Calculated properties

At the DD-RSH-CAM level, an I substitutional on Sb (I_Sb) in Al8SbAs7 (F-43m) (atomically ordered alloy) (remark: a further charge may be stable) shows a most positive stable charge of 2 e and a minimum stable charge state of 0.00 e. At the r²SCAN+rVV10 level, Y-doped polar orthorhombic HfO2 (Pca2₁) with Y on 6.25% of cation sites and charge-compensating vacancies on 1.56% of O sites (-2% biaxial strain relative to the polar phase's (001) plane, lowest-energy orientation for this phase, one Hf30Y2O63 SQS cell) shows a cell volume per cation of 33.39 Å3 and a mean in-plane stress (tensile positive) of -1.1 GPa. According to r²SCAN-D4/SMD//B3LYP-D4, Si–N bond cleavage in the silicon nitride cluster model Si(NH2)(OH)2-NH2 by F⁻ with NH4⁺ in aqueous solution (3 additional explicit water molecules, 1 M preassociated etchant, associative pathway) (remark: this method missed its lab check) has a ΔG of the reactant complex vs. separated reactants (25 °C) of 9.6 kJ mol⁻¹, a ΔG of TS1 for Si-F bond formation at 25 °C with respect to the separate reactants of 35.2 kJ mol⁻¹, a ΔG of the first intermediate (adduct) vs. separated reactants at 25 °C of 20.8 kJ mol⁻¹, a relative Gibbs energy of the adduct INT2 (25 °C, separated reactants as zero) of -23.4 kJ mol⁻¹, a ΔG(TS3, Si–N cleavage) vs. separated reactants at 25 °C of 1.6 kJ mol⁻¹ and a ΔG(separated reactants → product complex) at 25 °C of -61.1 kJ mol⁻¹. According to r²SCAN+rVV10, the band of the bend of OH bonded to two Zn (the higher in wavenumber of 2 such; one mode per cell) at the reacting site after the step O-H* + HfCl4 → O-HfCl3* + HCl on amorphous InGaZnO4 with 6.9 OH per nm² (1.2 nm² cell) (remark: not checked against measurements; one small patch, and a learned potential made the glass; the product may have lower forms) has an IIR per cell (E ⊥ surface) of 6.4 km/mol. According to RPBE//rev-vdW-DF2, Cl transfer to the surface (Al(CH3)2Cl* → Al(CH3)2* + Cl*) on the Al-terminated Al3Ta(110) slab with a preadsorbed C layer of 8.6 atoms nm⁻² (supercell area of 1.4 nm²) (remark: the layer has a lower arrangement that the search missed; the surface itself rearranges; may include a further rebuilding of the surface; the clean surface was searched harder than the layer; the clean surface's value is doubtful; further bonds break past the saddle) has a transition-state energy relative to that on the clean surface, both referenced to the gas phase of -1.60 eV. According to DFT-r2SCAN, a Ga atom (bonded to 4 O; 3.47 Å from the defect) at an O vacancy holding one H (charge -1; as H on metal; the missing O was bonded to 2 Ga and 1 Zn; nearest metals Ga at 1.5 Å, Ga at 1.6 Å, Zn at 2.0 Å, Ga at 3.5 Å and Zn at 3.5 Å) in amorphous multicomponent oxide with In, Ga and Zn cations in a mole ratio of 1:3:2 (remark: such values missed their lab check; a learned potential made the glass; metals trap two of the electrons, and in HSE06 such forms are almost never as stable as charge +1) has a ⁷¹Ga NMR quadrupolar coupling parameter C_Q of 16.7 MHz and a quadrupolar asymmetry parameter ηQ of 0.30. According to binary-encounter-Bethe (BEB) theory on G0W0 levels//ωB97X-D3(BJ), gaseous NCl2 (name: nitrogen dichloride) (remark: not checked against measurements) has an electron-impact total ionization cross section (TICS) at 100 eV of 8.14 Å², an electron-impact total ionization cross section (TICS) at 200 eV of 6.42 Å², an electron-impact total ionization cross section (TICS) at 500 eV of 3.74 Å² and an electron-impact total ionization cross section (TICS) at 1000 eV of 2.26 Å². At the PBE0-D3(BJ)//ωB97X-D3(BJ) level, the gas-phase dissociation W(C2Me2)(CO)5 → W(CO)5 + MeC≡CMe (C2Me2: 2-butyne) (remark: not checked against measurements) shows a BDE(0 K) of 1.37 eV. According to RPBE//rev-vdW-DF2, the formation of 2 NH2* from N2H4* on Ir(211) with acac preadsorbed at an areal density of 1.6 nm⁻² (1.82 nm² cell, acac: acetylacetonate) (remark: not checked against measurements; the layer rearranges into a higher form than its reference, and a lower one may exist; the layer has a lower arrangement that the search missed; the search may have missed a lower arrangement of the layer) has an energy change of the surface reaction, each species adsorbed on its own of -1.86 eV. At the DFT-HSE06 level, C on O's site next to Mg on Ga's site in beta-Ga2O3 (C2/m) (charge 0, spin 1/2, on the O site with 3 Ga at a mean 1.91 Å and the Ga site with 6 O at a mean 2.00 Å, about C1 symmetry, nucleus: O with 3 Ga at 1.84 to 1.91 Å, 2.94 Å from the atom with the most spin) shows a p contribution to the site's PAW-sphere spin magnetisation of 0.019 electrons. At the r²SCAN+rVV10 level, the reaction O-Ta(NMe2)4* + H2O2 → O-Ta(NMe2)3(OOH)* + HNMe2 (co-reactant's ligand exchange; following O-H* + Ta(NMe2)5 → O-Ta(NMe2)4* + HNMe2; the grafted Ta is bonded to one O of the surface) on α-cristobalite SiO2(101) with 4.9 single silanols per nm² (1.63 nm² cell) (remark: not checked against measurements) shows a pre-reaction adsorption energy (negative = energetically favorable) of -0.80 eV, an E(separated products) − E(separated reactants) of -0.53 eV, a reaction energy ΔE at the best site sampled, with reactants and products at infinite separation of -0.93 eV, a net energy change for adsorption plus surface reaction, starting from separated reactants and excluding product desorption of -1.82 eV and a ΔE_des (gaseous product) of 1.29 eV. According to r²SCAN+rVV10, a free-standing (011) slab of polar orthorhombic (Pca21) HfO2 with 8 cation layers (substitutions of 2 N for 3 O on both sides, 1 per 37 Å² cell on each, polar c-axis) (remark: not checked against measurements; the k-mesh can miss a band edge) has an electron affinity χ of the positively poled surface, referenced to the bulk conduction band minimum of 1.49 eV and a bulk-based EA of the negatively polarized surface of 2.18 eV. According to r²SCAN+rVV10//rev-vdW-DF2, the reaction Mo(CH2CHCH2)Cp(CO)2* → MoCp(CO)2* + CH2CHCH2* on Mo(321) precovered with 10.8 H per nm² (supercell area of 1.67 nm²) (remark: the same calculation in rev-vdW-DF2 missed its lab check on clean surfaces' barriers; an adsorbate's ring lies on the surface, and has nearly left its metal) has an activation barrier relative to the adsorbed reactant of 0.74 eV. According to harmonic transition-state theory on RPBE//rev-vdW-DF2, hydrogen transfer to the surface (SiH3Cl* → SiH2Cl* + H*) on Si-terminated NiSi2(111) with an initial Si adatom density of 15.6 nm⁻² (supercell area of 1.15 nm²) (remark: the reactant is unbound in this method, so this means little) has a 200 °C forward rate constant, log10(k/s⁻¹) of 2.6, a 300 °C forward rate constant, log10(k/s⁻¹) of 4.1 and a 400 °C forward rate constant, log10(k/s⁻¹) of 5.2. According to HISS, a W substitutional on Si (W_Si) in zinc-blende carborundum (total spin moment of 1 μB in the +1 charge state and 2 μB in the 0 charge state) (remark: such values missed their lab check) has a vertical optical emission energy, conduction band to defect, charge +1 before capture of 0.44 eV, a vertical optical ionization energy, electron to the conduction band, initial charge state 0 of 1.14 eV, a photon energy of vertical emission on hole capture at charge 0, if radiative of 1.61 eV and a Franck-Condon photoionization energy for hole release from charge +1 of 2.32 eV. According to RPBE on r²SCAN+rVV10 geometries, a wurtzite-structured Al0.86Sc0.14N(0001) thin film with nitrogen-terminated MoN(0001) top and bottom electrodes shorted together (single-domain ordered alloy film of 8 cation planes, less abundant cation in zigzag chains, atomically sharp contacts to NiAs-type MoN strained to the film) (remark: the same calculation in HSE06 missed its lab check; an electrode reconstructed; sensitive to spin) has an n-type Schottky barrier with polarisation pointing away from the interface of 2.45 eV, an electron barrier height for polarization directed toward the interface of 3.13 eV, a Φp (P pointing away from the interface) of 1.10 eV and a hole Schottky barrier height with polarization pointing toward the interface of 0.42 eV. According to ωB97M-V/SMD//B3LYP-D4, the aqueous-phase reaction In(OH)2(H2O)-OIn(OH)2(H2O) + H2C2O4 breaking the In-O bond (cluster model of In2O3) (with 3 extra explicit water molecules and 1 M etchant, route where the new group first attaches to the metal) (remark: this method missed its lab check; includes the metal's uptake of water; the metal may hold too few waters; forms with a further bridge, which can be much lower, were left out) has an Eel(TS1, In-O formation) − Eel(separated reactants) of -166.2 kJ mol⁻¹ and a TS2 electronic energy referenced to the free reactants (In-O bond-forming step) of -189.6 kJ mol⁻¹. At the binary-encounter-Bethe (BEB) theory on G0W0 levels//ωB97X-D3(BJ) level, gaseous AlBr3(PMe3) (name: tribromo(trimethylphosphine)aluminium) (remark: not checked against measurements) shows an electron-impact ionisation rate coefficient for Maxwellian electrons at kT = 2 eV of 9.7e-16 m³/s, an electron-impact ionisation rate coefficient for Maxwellian electrons at kT = 3 eV of 7.7e-15 m³/s, an electron-impact ionisation rate coefficient for Maxwellian electrons at kT = 5 eV of 4.8e-14 m³/s and an electron-impact ionisation rate coefficient for Maxwellian electrons at kT = 10 eV of 2.3e-13 m³/s. According to rev-vdW-DF2, the band of the symmetric Si-Cl stretch of Cl bonded to Si (mixed with the Ge-Si stretch of Si bonded to three Cl and Ge; one mode per cell) at the reacting site after the step SiHCl3(g) → SiCl3* + H* (at the two atoms of one dimer (bare Ge and bare Ge)) on clean 2×1-reconstructed Si(001) surface (2.4 nm² surface cell) (remark: not checked against measurements; the product may have lower forms) has an IIR per cell (E ⊥ surface) of 26 km/mol. At the harmonic transition-state theory on r²SCAN+rVV10//rev-vdW-DF2 level, the reaction NiHCl* + H* → NiCl* + H2* on Al-terminated Ni2Al3(10-11) (remark: the same calculation in rev-vdW-DF2 missed its lab check on barriers; the saddle is only one stage's, and another may be higher; DFT didn't follow the whole path) shows a log10 of the forward rate constant in s⁻¹ at 200 °C, per site at unit coverages of 5.2, a log10 of the forward rate constant in s⁻¹ at 300 °C, per site at unit coverages of 6.7, a log10 of the forward rate constant in s⁻¹ at 400 °C, per site at unit coverages of 7.7 and a common logarithm of the rate constant of the back reaction in s⁻¹ per site, at 300 °C and unit coverages of 11.8. At the HSE06 ΔSCF on r²SCAN geometries level, an O atom (neighbours Ga at 1.82 Å (which has 4 O), Zn at 1.89 Å (3 O), Ga at 1.89 Å (4 O); 2.89 Å from the defect) at an O vacancy (charge +2; the missing O was bonded to 2 Ga and 2 Zn; nearest metals Ga at 1.9 Å, Zn at 2.2 Å, Zn at 2.3 Å, Ga at 3.3 Å and Zn at 3.6 Å) in amorphous oxide of Ga and Zn in the atomic ratio 1:1 (remark: not checked against measurements; a learned potential made the glass; includes a lasting rearrangement of the glass; without the cell's charged background, about 0.2 eV higher per unit of positive charge) shows an EB(O 1s) − ⟨EB(O 1s, defect-free film)⟩ of 0.53 eV. At the DD-r²SCAN level, Bi on Zr's site in monoclinic ZrO2 (P21/c) (net spin 1 μB at charge 0 and 0 μB at charge -1) (remark: one charge is never the lowest (negative U); the host also self-traps holes; such values missed their lab check) shows a photon energy of vertical emission on hole capture at charge -1, if radiative of 1.34 eV and a Franck-Condon photoionization energy for hole release from charge 0 of 3.21 eV. At the HSE06+D3(BJ)//r²SCAN+rVV10 level, supported Bi_4 cluster on bare β-phase Si3N4(0001) (most favorable adsorption geometry found, cluster unreacted with the surface) (remark: the same calculation in r2SCAN+rVV10 missed its lab check; the surface is metastable, as it has a lower form) shows an energy gain per atom on clustering of isolated adatoms (positive if clustering is favourable) of 0.89 eV, a per-atom atomization energy of the supported cluster, to free atoms and the bare surface of 3.93 eV and a dissociation energy into adsorbed 2-atom and 2-atom clusters of 0.87 eV. According to r²SCAN+rVV10, a shorted capacitor of polar (Pca21) Hf0.5Zr0.5O2 (001) between Ni(001) electrodes (6 cation planes thick, ordered alloy, fcc Ni strained to fit the film, abrupt single-domain model, polarization counted from cubic fluorite, at the interface that the polarization points toward) (remark: not checked against measurements) has a N_contacts/A for Zr(film)–Ni(electrode) of 20.8 per nm², a minimum distance between Zr in the film and Ni in the electrode of 2.56 Å and an average contact length d_avg from zirconium in the film to nickel in the electrode of 3.13 Å.